Computed values

PBEsol predicts that the band of the Si-O stretch of O bonded to La and Si (the lower in wavenumber of 2 such; one mode per cell) at the reacting site after the step La-O-H* + Hf(NMe2)4 → La-O-Hf(NMe2)3* + HNMe2 (earlier: LaCp3 binds at O-H and loses Cp as CpH, then H2O replaces the grafted group's Cp with OH, releasing CpH (twice)) on α-cristobalite SiO₂(101) with a single-silanol density of 4.9 nm⁻² (slab model with a cell area of 1.6 nm²) (remark: another conformer than in r2SCAN+rVV10; other bonds also changed, which the equation doesn't show; the product may have lower forms) has a mean bond distance of the stretching bonds of 1.600 Å. HSE06 predicts that the (Ca_Ga–In_Ga) defect complex in GaN (gallium(III) nitride) (charge +1, spin 1, about Cs symmetry, nucleus: N with 3 Ga at 1.96 to 1.99 Å and 1 Ca at 2.26 Å, with the most spin, mean of 2 alike) has an isotropic hyperfine parameter A_iso of ¹⁴N of 13.7 MHz, a nitrogen-14 anisotropic hyperfine parameter (A∥ − a)/2 of 17.7 MHz, a ¹⁴N nuclear quadrupole coupling constant of 3.93 MHz, a quadrupolar asymmetry parameter η_Q of 0.03, a net spin within the atom's Voronoi cell of 0.749 electrons and a s-projected spin magnetization within the atom's PAW sphere of 0.019 electrons. LC-ωPBE-D3(BJ)/SMD//B3LYP-D4 gives the aqueous cleavage of the Ge-Si bond of GeH2(SiH3)-SiH3 (a cluster model of SiGe) by water (1 further explicit water, in pure water, direct path with no adduct) (remark: this method missed its lab check; the change with temperature is unreliable; ωB97M-V's barriers for Ge and SiGe are far above those from measured etch rates) a log10(k_Eyring/s⁻¹) per bond at 80 °C in pure water of -21.1 and a log10(k_Eyring/s⁻¹) per bond at 160 °C in pure water of -15.9. RPBE//rev-vdW-DF2 gives the reaction WOF* → WF* + O* on Si-terminated tetragonal WSi2(112) precovered with 9.6 O per nm² (1.24 nm² cell) (remark: this method puts whole depositions too far uphill; the surface itself rearranges; the layer rearranges into a higher form than its reference, and a lower one may exist; the layer rearranges into a lower form than its reference; an adsorbed state may be short-lived; the layer has a lower arrangement that the search missed; the search may have missed a lower arrangement of the layer; may include a further rebuilding of the surface) a reaction energy E_rxn, non-interacting separate adsorbates of 0.09 eV. r2SCAN with HSE06 band edges gives the Pb_Ga defect in Ga₃AlP₄ in P-43m (atomically ordered alloy, growth limit most favourable to defect formation, lead and gallium chemical potentials of -0.04 and -1 eV, respectively, measured from the elements) (remark: not checked against measurements) a defect formation energy ΔH_D,q (q = +1, E_F = E_V) of 0.03 eV, a defect formation energy ΔH_D,q (q = 0, E_F = E_V) of 1.62 eV, a defect formation energy ΔH_D,q (q = -1, E_F = E_V) of 3.63 eV and a midgap formation energy of 1.17 eV. r2SCAN-D4/SMD//B3LYP-D4 predicts that the cleavage of the Ta–O bond by HF in water for the TaO(OH)₂-OTaO(OH)₂ cluster model of Ta₂O₅ (no additional explicit waters, 1 M etchant, path with the incoming group binding the metal first) (remark: this method missed its lab check; includes the metal's uptake of water; the metal may hold too few waters; forms with a further bridge, which can be much lower, were left out) has a Gibbs free energy of the reactant complex relative to the separated reactants at 25 °C of -10.9 kJ mol⁻¹, a Gibbs energy of activation for TS1 measured from the separated reactants (Ta-F formation and H transfer, 25 °C) of -11.2 kJ mol⁻¹, an intermediate free energy referenced to the free reactants (bond not yet broken, entering group other than water bonded to the metal, 25 °C) of -73.2 kJ mol⁻¹, a Gibbs energy at 25 °C of the second transition state, where the tantalum–oxygen bond breaks, referenced to infinitely separated reactants of -5.8 kJ mol⁻¹ and a ΔG_PC relative to isolated reactants (T = 25 °C) of -21.6 kJ mol⁻¹. r2SCAN+rVV10 gives the reaction Si-O + H2 → Si-H + H-O of one molecule with one Si-O bond in amorphous MgSiO3 (at one 1.62 Å bond picked for a low product, with the attacked Si bonded to 4 O, and the leaving O to 1 Si and 2 Mg at angles of 91° and 170° to the bond) (remark: this method missed its lab check on reaction energies; a learned potential made the glass; other bonds change too; the search is unsure in glasses with a metal) a Δ_rE relative to the infinitely separated molecule and glass, negative if exoergic of 0.35 eV. PBEsol gives tetragonal P42/nmc ZrO₂ co-doped with Y on 6.25% of cation sites and Cl on 3.12% of anion sites (0 GPa, Zr₃₀Y₂O₆₂Cl₂ quasirandom supercell, single configuration) (remark: the same calculation in r2SCAN+rVV10 missed its lab check; the tetragonal cell is distorted, and is tetragonal only on average; linear only in small fields) a mean static k value at fixed strain of 59.9, a smallest principal value of ε_r^S (static) of 21.0, a middle principal static relative permittivity at fixed strain of 63.2 and a maximum principal static dielectric constant, strain-clamped of 95.7. PBEsol predicts that a single V adatom on Rh(110) (remark: the adatom is metastable, as it's lower once it enters or rearranges the surface; functionals disagree on its spin) has an exchange-reaction energy with a surface atom of -0.477 eV. r²SCAN gives an O atom (bonded to 2 Ga and 1 Zn; 3.40 Å from the defect) at an O vacancy holding one H (charge +1; as H on metal; the missing O was bonded to 1 Ga and 2 Zn; nearest metals Ga at 1.9 Å, Zn at 1.9 Å, Zn at 2.5 Å, Ga at 3.3 Å and Zn at 3.4 Å) in amorphous 1:1:2 indium-gallium-zinc oxide (remark: not checked against measurements; a learned potential made the glass; without the cell's charged background, about 0.2 eV higher per unit of positive charge; with the core hole its sign may differ) an initial-state O 1s core-level shift (CLS) from the mean O binding energy in the defect-free film of 0.89 eV and an initial-state ΔBE(O 1s) vs. the same atom without the defect of 0.56 eV. ωB97M-V//ωB97X-D3(BJ) predicts that the gas-phase dissociation TeMe(NEt2)⁻ (in loosely held pieces) → TeMe⁻ + NEt2 (remark: not checked against measurements) has a reaction energy for dissociation at 0 K of 0.40 eV. PBEsol ΔSCF on r2SCAN+rVV10 geometries predicts that an F atom (bonded to C; one of 2 alike) of intact adsorbed CHF3 on clean monoclinic ZrO₂(-111) surface (areal coverage of 0.75 per square nanometer) (remark: its lab check passed, but had no case like this) has an E_B(F 1s) (adsorbate-free surface E_vac = 0, calibrated to one experimental line) of 694.02 eV.